First-principles data

We ran r²SCAN on ZrPd7Sn2 [I4/mmm, #139] and found that its interband ε2 (0.5 eV) is 47, its interband ε2 (0.75 eV) is 22, its interband ε2 (1 eV) is 17, its interband ε2 (1.25 eV) is 23, its interband ε2 (1.5 eV) is 29 and its interband ε2 (2 eV) is 33. We ran r²SCAN on LaPt6Ga4 [P-6m2] and found that its interband ε2 (3 eV) is 13 and its interband ε2 (5 eV) is 8.3. We ran r²SCAN on Sc6SbAs2S3 [C2/m, #12] and found that its interband ε2 (3 eV) is 9.1 and its interband ε2 (5 eV) is 7.9. We ran r²SCAN on CaAu6Al3 [P1, #1] and found that its interband ε2 (0.5 eV) is 147, its interband ε2 (0.75 eV) is 86, its interband ε2 (1 eV) is 57, its interband ε2 (1.25 eV) is 40, its interband ε2 (1.5 eV) is 28 and its interband ε2 (2 eV) is 16. When CaSn2Sb2 [Cmcm, #63] is calculated with r²SCAN+rVV10, the interband ε2 (3 eV) is 14 and the interband ε2 (5 eV) is 4.2. We ran r²SCAN on HoBe13 [Fm-3c, #226] and found that its interband ε2 (0.5 eV) is 56, its interband ε2 (0.75 eV) is 19, its interband ε2 (1 eV) is 14, its interband ε2 (1.25 eV) is 14, its interband ε2 (1.5 eV) is 14 and its interband ε2 (2 eV) is 17. We ran r²SCAN on LaFe3Si2 [P63/mmc] and found that its interband ε2 (3 eV) is 10 and its interband ε2 (5 eV) is 7.2. When Y3Au2In [P4/mmm, #123] is calculated with r²SCAN, the interband ε2 (0.5 eV) is 66, the interband ε2 (0.75 eV) is 44, the interband ε2 (1 eV) is 19, the interband ε2 (1.25 eV) is 20, the interband ε2 (1.5 eV) is 17 and the interband ε2 (2 eV) is 14.